{"formula": "trigonal Pd2In3", "sg": "P-3m1", "case": "uniaxial strain ∥ [0001]: +1.2%", "xc": "r2SCAN", "remark": "doubtful", "strain-induced change in total energy [meV atom⁻¹]": 1.043}
{"formula": "rhombohedral RbAuF6", "sg": "R-3", "xc": "PBEsol", "softest optical mode frequency at q = 0 (negative if unstable) [cm^-1]": 55.27, "mean clamped-ion dielectric constant": 2.458, "directionally averaged long-wavelength refractive index": 1.568, "Δn (n_e − n_o)": 0.034}